Calculated properties

Calculations on Ag3SbSe2S2 in C2 with r2SCAN+rVV10 and r2SCAN yield a strongest infrared line wavenumber of 339 1/cm, an infrared intensity I_IR of the strongest IR-active phonon of 317 km/mol, a total IR intensity of 1182 km/mol and a wavenumber of the highest-lying longitudinal polar phonon of 354 1/cm.